MACE-MPA-0 (machine-learned potential) gives ZrAgSn (I4mm) an elastic constant C44 of 36.29 GPa, a Poisson's ratio (Hill average) of 0.386, a longitudinal speed of sound in a polycrystal of 3.602 km/s, a transverse speed of sound in a polycrystal of 1.551 km/s and an elastic Debye temperature of 188.6 K.